When substitutional Zr on the Si site neighboring substitutional F on the O site (ZrSi–FO) in quartz (SiO₂) (space group P3₂21) (charge 0, spin 1/2, about C1 symmetry, nucleus: Si with 3 O at 1.61 to 1.62 Å and 1 F at 1.69 Å, 3.01 Å from the atom with the most spin) is calculated with r2SCAN on HSE06 geometries (remark: this charge is never the stable one; the isotropic part lacks core polarization), the isotropic ²⁹Si hyperfine coupling a is -131 MHz and the axial ²⁹Si hyperfine coupling b (A∥ = a + 2b) is -12.6 MHz.

We ran LAK on r2SCAN geometries on an O atom (bonded to 1 Ga and 2 Zn; to 1 Ga and 3 Zn without the defect; 2.11 Å from the defect) at an O vacancy (charge +2; the missing O was bonded to 1 Ga and 3 Zn; nearest metals Zn at 2.1 Å, Ga at 2.3 Å, Zn at 2.5 Å, Zn at 2.7 Å and Zn at 2.9 Å) in gallium zinc oxide (amorphous, 1 Ga per 2 Zn) (remark: such values missed their lab check; a learned potential made the glass; includes a lasting rearrangement of the glass; the sign means little, as η is near 1) and found that its quadrupole coupling C_Q of ¹⁷O is -3.33 MHz.

When the reaction Co(Me-amd)2* → Co(Me-amd)* + Me-amd* on Si-terminated CoSi2(111) precovered with 8.1 H per nm² (1.49 nm² cell, Me-amd: N,N'-dimethylacetamidinate) is calculated with harmonic transition-state theory on r2SCAN+rVV10//rev-vdW-DF2 (remark: the same calculation in rev-vdW-DF2 missed its lab check on clean surfaces' barriers; it may split as it lands; the layer has a lower arrangement that the search missed; the saddle has no imaginary mode on a rigid slab; may be too fast, as any rise to the separated fragments isn't counted; may be bound too weakly, as this method favours another spin), the log10 of the forward rate constant in s⁻¹ (200 °C) is 7.2, the log10 of the forward rate constant in s⁻¹ (300 °C) is 8.0 and the log10 of the forward rate constant in s⁻¹ (400 °C) is 8.6.

When Si on La's site next to a vacancy of La in hexagonal La2O3 (space group P-3m1) (charge -1, spin 1/2, about C1 symmetry, nucleus: La with 7 O at 2.35 to 2.99 Å, 4.15 Å from the atom with the most spin) is calculated with PBEsol on HSE06 geometries (remark: this charge is never the stable one; the isotropic part lacks core polarization), the isotropic ¹³⁹La hyperfine coupling a is -1.30 MHz and the axial ¹³⁹La hyperfine coupling b (A∥ = a + 2b) is 4.50 MHz.

We ran LAK on r2SCAN geometries on an O atom (bonded to 2 In, 1 Ga and 1 Zn; 2.15 Å from the defect) at an O vacancy (charge 0; the missing O was bonded to 1 In, 1 Ga and 1 Zn; nearest metals Zn at 2.1 Å, In at 2.3 Å, Ga at 2.5 Å, Ga at 2.6 Å and Zn at 3.2 Å) in amorphous multicomponent oxide with In, Ga and Zn cations in a mole ratio of 3:2:1 (remark: such values missed their lab check; a learned potential made the glass) and found that its quadrupole coupling C_Q of ¹⁷O is 1.87 MHz.

We ran HSE06 on H in an interstitial position neighboring substitutional Ti on the Hf site (Hᵢ–Ti_Hf) in ZrHfO₄ (space group Pc) (polar orthorhombic phase, Hf and Zr in alternate (001) planes, charge -3, spin 1, about C1 symmetry, nucleus: H with 1 Hf at 1.97 Å, 1 Zr at 1.97 Å and 2 O at 2.15 to 2.17 Å, part of the defect, 2.64 Å from the atom with the most spin) and found that its isotropic ¹H hyperfine coupling a is -1.21 MHz, its axial ¹H hyperfine coupling b (A∥ = a + 2b) is 4.14 MHz, its net spin on the atom (in its Voronoi cell) is 0.019 electrons and its net s spin on the atom (in its PAW sphere) is -0.001 electrons.

We ran HSE06 on r2SCAN geometries on an O atom (bonded to 1 In, 1 Ga and 2 Zn; 3.18 Å from the defect) at interstitial H (charge -1; as H on metal; nearest metals Zn at 1.7 Å, Zn at 1.8 Å, In at 3.0 Å, Ga at 3.0 Å and In at 3.2 Å) in amorphous multicomponent oxide with In, Ga and Zn cations in a mole ratio of 2:1:2 (remark: such values missed their lab check; a learned potential made the glass; usually not the lowest form at this charge) and found that its quadrupole coupling C_Q of ¹⁷O is 3.08 MHz.

When Rh in an interstitial position (Rhᵢ) in sapphire (Al₂O₃) (charge +1, spin 1, about S6 symmetry, nucleus: O with 4 Al at 1.85 to 1.98 Å, 4.66 Å from the atom with the most spin, mean of 6 alike) is calculated with HSE06, the principal ¹⁷O hyperfine value (smallest in size) is -1.06 MHz, the principal ¹⁷O hyperfine value (middle in size) is -1.07 MHz, the principal ¹⁷O hyperfine value (largest in size) is -1.92 MHz and the core-polarization part of the isotropic ¹⁷O hyperfine coupling is 0.13 MHz.

When polar orthorhombic (Pca21) Hf0.5Zr0.5O2 with Y on 12.5% of the cation sites and compensating vacancies on 3.12% of the O sites ((001) film at +2% biaxial strain, one quasi-random Hf14Zr14Y4O62 cell, uniform polarization reversal with oxygen crossing the cation planes, through Pbcm) is calculated with PBEsol (remark: not checked against measurements), the switching barrier is 169.2 meV per formula unit, the energy of the reversed state relative to the start, with the dopants left in place is 19.6 meV per formula unit and the spontaneous polarization (half the charge switched along c) is 70.1 μC/cm².

We ran DD-PBE0 on HSE06 geometries on substitutional Ti on the Al site neighboring substitutional Ga on the Al site (TiAl–GaAl) in AlN (charge 0, spin 1/2, about C1 symmetry, nucleus: Al with 4 N at 1.87 to 1.89 Å, 3.19 Å from the atom with the most spin) (remark: the isotropic part lacks core polarization) and found that its isotropic ²⁷Al hyperfine coupling a is 8.18 MHz and its axial ²⁷Al hyperfine coupling b (A∥ = a + 2b) is 0.81 MHz.

When the elementary step RhCl(CO)(ads) → RhCl(ads) + CO(ads) on MnP-structured RhSi(011) (cell axes b < a < c) terminated by Si, at Si precoverage of 15.2 nm⁻² (periodic surface cell of 1.58 square nanometres) is calculated with harmonic transition-state theory on RPBE//rev-vdW-DF2 (remark: the surface itself rearranges; the barrier may be too high, as the path starts above the reactants' lowest state), the log10 of the backward rate constant in s⁻¹ (300 °C, per site at unit coverages) is 11.1.

When the sublimation Zn2(C9H20N3)2(hmds)2(s) → Zn2(C9H20N3)2(hmds)2(g) (C9H20N3 has SMILES CCN(CC)C(=[N-])N(CC)CC) (P-1 phase, molecular solid, 2 formula units in each primitive cell) is calculated with r2SCAN-D4//rev-vdW-DF2 (remark: the same calculation in rev-vdW-DF2 missed its lab check on differences between like compounds), the static sublimation energy (no vibrations) is 153.1 kJ/mol, the sublimation enthalpy at 298 K (estimated as the static energy minus 2RT) is 148.2 kJ/mol and the D4 dispersion part of the static sublimation energy is 120.0 kJ/mol.